{"compound": "Mg-doped InAlP2 (P-4m2, 3.12% of Al sites substituted, 3.4×10²⁰ cm⁻³)", "system": "ordered alloy host at its undoped r2SCAN lattice constants, with a periodic neutral impurity array", "method": "r²SCAN", "remark": "the same calculation in HSE06 missed its lab check", "SOC correction to m*_opt for the undoped host with rigid bands filled to the same hole density [%]": 3}
{"compound": "Ga-doped Si3Ge (P-4m2, 1.56% of Ge sites substituted, 1.9×10²⁰ cm⁻³)", "system": "ordered alloy host at its undoped r2SCAN lattice constants, with a periodic neutral impurity array", "method": "r²SCAN", "remark": "the same calculation in HSE06 missed its lab check", "SOC correction to m*_opt for the undoped host with rigid bands filled to the same hole density [%]": 13}
{"compound": "Mg-doped InAlP2 (P-4m2, 6.25% of Al sites substituted, 6.8×10²⁰ cm⁻³)", "system": "ordered alloy host at its undoped r2SCAN lattice constants, with a periodic neutral impurity array", "method": "r²SCAN", "remark": "the same calculation in HSE06 missed its lab check", "SOC correction to m*_opt for the undoped host with rigid bands filled to the same hole density [%]": 3}
{"compound": "heavily silicon-doped GaP (F-43m, 1.5×10²¹ dopant atoms/cm³ on 6.25% of the gallium sites)", "system": "periodic dopants in charge state q = 0, undoped lattice parameters from r2SCAN", "method": "r²SCAN", "remark": "the same calculation in HSE06 missed its lab check", "SOC-induced change in the optical effective mass (undoped host, rigid-band approximation, same electron concentration) [%]": 0.0}
{"compound": "Sn-substituted InAlP2 (P-4m2, 12.5% of the In sublattice, dopant concentration 1.4×10²¹ cm⁻³)", "system": "ordered alloy host at its undoped r2SCAN lattice constants, with a periodic neutral impurity array", "method": "r²SCAN", "remark": "the same calculation in HSE06 missed its lab check", "SOC-induced change in the optical effective mass (undoped host, rigid-band approximation, same electron concentration) [%]": 1}
{"compound": "MgZnO2:H (Pmc2₁, No. 26) with H substituting for 1.56% of the O (6.6×10²⁰ cm⁻³)", "system": "ordered alloy, periodic array of neutral dopants, site beside 2 Mg and 2 Zn, at the undoped r2SCAN lattice, site symmetry m", "method": "r²SCAN", "remark": "the same calculation in HSE06 missed its lab check; another form is close in energy, and other methods may prefer it", "SOC-induced change in the optical effective mass (undoped host, rigid-band approximation, same electron concentration) [%]": 0.0}
{"compound": "In2O3 (Ia-3) with Sb on 1.56% of the In sites (4.8×10²⁰ cm⁻³)", "system": "periodic array of neutral dopants, site beside 6 O, at the undoped r2SCAN lattice", "method": "r²SCAN", "remark": "the same calculation in HSE06 missed its lab check", "SOC-induced change in the optical effective mass (undoped host, rigid-band approximation, same electron concentration) [%]": 0.0}
{"compound": "GaP:Zn (F-43m, N_Zn = 7.7×10²⁰ cm⁻³, 3.12% of Ga sites)", "system": "periodic dopants in charge state q = 0, undoped lattice parameters from r2SCAN", "method": "r²SCAN", "remark": "the same calculation in HSE06 missed its lab check", "SOC correction to m*_opt for the undoped host with rigid bands filled to the same hole density [%]": 5}